{"compound": "W5Mo2", "space_group": "C2/m", "system": "(110) surface, 8.6 Å film", "method": "DFT-PBEsol", "E_surf [J/m2]": 3.73}
{"compound": "(110)-oriented Ta2VC3 surface", "space_group": "I4/mmm", "system": "4.4 Å film", "method": "PET-OMat-S (machine-learned potential)", "E_surf [J/m2]": 1.41}
{"compound": "(010)-oriented SnSi2N4 surface", "space_group": "P2_1/m", "system": "6.1 Å film", "method": "PET-OMAD-S (machine-learned potential)", "E_surf [J/m2]": 1.98}
{"compound": "β-Si3N4", "space_group": "P63/m", "system": "(0001) surface, 5.8 Å film", "method": "AM05", "remark": "doubtful: it includes the strain energy of another functional's geometry", "E_surf [J/m2]": 2.82, "measured": "Si3N4 (phase not stated): mean surface energy = 1.8 J/m² (clean powder)"}
{"compound": "(001)-oriented Na2Be2O3 surface", "space_group": "P2_1/c", "system": "12.3 Å film", "method": "PBEsol+D3(BJ)", "remark": "doubtful: it includes the strain energy of another functional's geometry", "E_surf [J/m2]": 1.37}
{"compound": "sinoite (disilicon dinitride oxide)", "system": "(110) surface plane, 18.9 Å film", "method": "PET-OMat-S (machine-learned potential)", "E_surf [J/m2]": 1.87}
{"compound": "(0001)-oriented α-quartz silica surface", "space_group": "P3_221", "system": "5.5 Å film", "method": "DFT-r2SCAN", "E_surf [J/m2]": 2.58, "measured": "SiO2 (quartz, P3121): mean surface energy = 0.78 J/m² (powder)"}
{"compound": "BaSeS3", "space_group": "P21/m", "system": "(001) surface, 20.4 Å film", "method": "PBE+D3(BJ)", "remark": "doubtful: it includes the strain energy of another functional's geometry", "E_surf [J/m2]": 0.39}
{"compound": "(100)-oriented YSc2In2N5 surface", "space_group": "C2/m", "system": "14.0 Å film", "method": "SevenNet-l3i5+D3(BJ) (machine-learned potential)", "E_surf [J/m2]": 2.06}
{"compound": "(111)-oriented stannous fluoride surface", "space_group": "Fm-3m", "system": "10.0 Å film", "method": "SevenNet-l3i5 (machine-learned potential)", "E_surf [J/m2]": 0.10}
{"compound": "(11-20)-oriented Al3AsSb2 surface", "space_group": "P3m1", "system": "10.6 Å film", "method": "PBE+D3(BJ)", "remark": "doubtful: it includes the strain energy of another functional's geometry", "E_surf [J/m2]": 0.75}
{"compound": "(11-20)-oriented ordered In0.75Al0.25P surface", "space_group": "P3m1", "system": "10.2 Å film", "method": "PET-OMat-S+D3(BJ) (machine-learned potential)", "E_surf [J/m2]": 0.77}
{"compound": "(001)-oriented RuCo surface", "space_group": "P2/m", "system": "19.1 Å film", "method": "MACE-MPA-0 (machine-learned potential)", "E_surf [J/m2]": 2.14}
{"compound": "(11-20)-oriented CaCuP surface", "space_group": "P6_3/mmc", "system": "8.1 Å film", "method": "DFT-PBE", "E_surf [J/m2]": 1.03}
{"compound": "(11-20)-oriented ordered HgS0.5Se0.5 surface", "space_group": "P3m1", "system": "8.7 Å film", "method": "PET-MAD-S 1.6 (machine-learned potential)", "E_surf [J/m2]": 0.17}
{"compound": "brizziite (sodium antimonate)", "system": "(10-11) surface plane, 18.0 Å film", "method": "DFT-r2SCAN", "remark": "doubtful: it includes the strain energy of another functional's geometry", "E_surf [J/m2]": 1.14}
{"compound": "(110)-oriented B1 yttrium nitride surface", "system": "10.3 Å film", "method": "DFT (LDA)", "remark": "doubtful: it includes the strain energy of another functional's geometry", "E_surf [J/m2]": 2.39}
{"compound": "(001)-oriented TaNb2Al9 surface", "space_group": "Immm", "system": "17.2 Å film", "method": "MACE-MPA-0 (machine-learned potential)", "E_surf [J/m2]": 1.99}
{"compound": "(010)-oriented FeB-type YNi surface", "system": "8.2 Å film", "method": "SevenNet-0 (machine-learned potential)", "E_surf [J/m2]": 1.07}
{"compound": "K3P", "space_group": "P63/mmc", "system": "(0001) surface, 20.3 Å film", "method": "DFT-r2SCAN", "remark": "doubtful: it includes the strain energy of another functional's geometry", "E_surf [J/m2]": 0.25}
{"compound": "(100)-oriented baddeleyite-type titanium dioxide surface", "space_group": "P2_1/c", "system": "14.1 Å film", "method": "PET-MAD-S 1.6 (machine-learned potential)", "E_surf [J/m2]": 1.33, "measured": "TiO2 (rutile, P42/mnm): mean surface energy = 2.2 J/m² (surface enthalpy)"}
{"compound": "(110)-oriented InPbTe2 surface", "space_group": "P4/mmm", "system": "12.6 Å film", "method": "DFT-PBE", "remark": "doubtful: it includes the strain energy of another functional's geometry", "E_surf [J/m2]": 0.10}
{"compound": "(001)-oriented Al4GeO8 surface", "space_group": "C2/m", "system": "22.8 Å film", "method": "rigid-ion Morse (force field)", "E_surf [J/m2]": 2.42}
{"compound": "(110)-oriented B2 NiMn surface", "system": "6.1 Å film", "method": "MACE-MPA-0 (machine-learned potential)", "E_surf [J/m2]": 1.65}
{"compound": "(100)-oriented beta-copper aluminum oxide surface", "system": "5.2 Å film", "method": "PBEsol+U", "remark": "doubtful: it includes the strain energy of another functional's geometry", "E_surf [J/m2]": 0.97}
{"compound": "(11-20)-oriented Ti2Ga surface", "space_group": "P6_3/mmc", "system": "9.0 Å film", "method": "DFT-PBE", "remark": "doubtful: it includes the strain energy of another functional's geometry", "E_surf [J/m2]": 1.78}
{"compound": "(100)-oriented PtPdSi surface", "space_group": "I-4m2", "system": "8.2 Å film", "method": "PW91", "remark": "doubtful: it includes the strain energy of another functional's geometry", "E_surf [J/m2]": 1.31}
{"compound": "(10-10)-oriented ε-titanium monoxide surface", "system": "11.4 Å film", "method": "DFT-PBE", "remark": "doubtful: it includes the strain energy of another functional's geometry", "E_surf [J/m2]": 2.13}
{"compound": "(100)-oriented tricobalt boride surface", "space_group": "Pnma", "system": "7.6 Å film", "method": "DFT (LDA)", "remark": "doubtful: it includes the strain energy of another functional's geometry", "E_surf [J/m2]": 3.63}
{"compound": "(0001)-oriented 4H-copper surface", "system": "6.2 Å film", "method": "RPBE", "remark": "doubtful: it includes the strain energy of another functional's geometry", "E_surf [J/m2]": 1.09, "measured": "Cu (Fm-3m): mean surface energy = 1.67 J/m² (solid-vapour, used for boundary data at 1065 C)"}
{"compound": "(110)-oriented SnSeS surface", "space_group": "Imma", "system": "10.6 Å film", "method": "DFT-r2SCAN", "E_surf [J/m2]": 0.33}
{"compound": "(010)-oriented ordered AlP0.5Sb0.5 surface", "space_group": "Cm", "system": "4.1 Å film", "method": "DFT-PBE", "E_surf [J/m2]": 0.50}